Computed values

formula & system & theory & result \\
\hline
t-ZrO2 (P42/nmc) & -2% biaxial strain relative to the polar phase's (001) plane, lowest-energy orientation for this phase & r2SCAN+rVV10 & ECN of Zr 6.9; average bond length of Zr 2.149 Å; ECN of O 3.4; average bond length of O 2.149 Å \\
antipolar orthorhombic (Pbca) HfO2 with Zr on 25% of the cation sites, with the dopants filling adjacent cation planes in turn, normal to the polar phase's c axis & Hf24Zr8O64 supercell, cell shape and volume relaxed to zero stress & r2SCAN+rVV10 & ECN of Zr 6.8; average bond length of Zr 2.147 Å; ECN of Hf 6.9; average bond length of Hf 2.135 Å; ECN of O 3.5; average bond length of O 2.136 Å \\